Q: What does r2SCAN meta-GGA give for Si replacing C in Ti3TaC (C2/m, no. 12) (1 in every 6 substituted)?
A: The ΔE_sub is 2.88 eV.

Q: What does TM give for I replacing Te in ScTeS (Cmcm, no. 63) (1 in every 12 substituted) (remark: doubtful: it includes the strain energy of another functional's geometry)?
A: The ΔE_sub is -0.15 eV.

Q: What does DFT (PBEsol) give for P replacing Se (site 1 of 3) in Zn7S4Se3 (R3m, no. 160) (1 in every 9 substituted)?
A: The ΔE_sub is 1.73 eV.

Q: What does PET-OMat-S (machine-learned potential) give for Ni replacing Fe in FeCoPt2 (Cmmm, no. 65) (1 in every 8 substituted)?
A: The ΔE_sub is 0.24 eV.

Task: estimate the optB88-vdW result for Bi replacing W (next to 6 Se) in W3MoSe3Te5 (P3m1, no. 156) (1 in every 9 substituted) (remark: doubtful: it includes the strain energy of another functional's geometry).
Answer: ΔE_sub 2.24 eV

Q: What does DFT (PBEsol) give for Sn replacing Ga in SrAg3Ga2 (P6/mmm, no. 191) (1 in every 12 substituted)?
A: The ΔE_sub is 0.15 eV.

Q: What does r²SCAN-L give for Li replacing Pt in L12 Pt3Ag (Pm-3m, no. 221) (1 in every 24 substituted) (remark: doubtful: it includes the strain energy of another functional's geometry)?
A: The ΔE_sub is -0.98 eV.

Q: What does mBEEF give for Zn replacing Al in TiRuRhAl (F-43m, no. 216) (1 in every 8 substituted) (remark: doubtful: it includes the strain energy of another functional's geometry)?
A: The ΔE_sub is 1.83 eV.